First-principles data

formula, space group, method, V/N [Å3/atom]
RbK2NaCl4 (rubidium potassium sodium chloride), P2/m, rSCAN, 30